DFT results

crystal	space group	method	ΔEf [eV per atom]
K2Bi2Ta2WO12	Pc	r²SCAN	-2.40